Compound  System  Theory  Remark  Result
HfI4 sublimation  chain structure, space group C2/c, 4 formula units per primitive cell  rev-vdW-DF2  this method missed its lab check on differences between like compounds; this functional's sublimation energies depend on the pseudopotentials  sublimation energy excluding zero-point and thermal contributions 121.8 kJ/mol; ΔH_subl at T = 298 K 117.0 kJ/mol
sublimation 1/2 Ga2(C8H18As)2(Et)4(s) → GaAsC12H28(g) (C8H18As has SMILES CC(C)(C)[As-]C(C)(C)C)  molecular crystal, space group P2/c, 2 formula units per primitive cell, hypothetical packing copied from the In analogue  PBE0-D4//rev-vdW-DF2  the same calculation in rev-vdW-DF2 missed its lab check on differences between like compounds  sublimation energy excluding zero-point and thermal contributions 158.9 kJ/mol; ΔH_subl at T = 298 K 152.0 kJ/mol
the sublimation Zn2(C6H12NS2)4(s) → Zn2(C6H12NS2)4(g) (C6H12NS2 has SMILES CCN(C(=S)[S-])C(C)C)  molecular crystal, space group P21/c, 2 formula units per primitive cell  r²SCAN+rVV10//rev-vdW-DF2  the same calculation in rev-vdW-DF2 missed its lab check on differences between like compounds  sublimation energy excluding zero-point and thermal contributions 259.8 kJ/mol; ΔH_subl at T = 298 K 258.2 kJ/mol
Nb4Cl16F4 sublimation  molecular crystal, space group P-1, 1 formula unit per primitive cell  r²SCAN-D4//rev-vdW-DF2  the same calculation in rev-vdW-DF2 missed its lab check on differences between like compounds  sublimation energy excluding zero-point and thermal contributions 128.5 kJ/mol; ΔH_subl at T = 298 K 123.6 kJ/mol; van der Waals (D4) contribution to the static-lattice sublimation energy 86.3 kJ/mol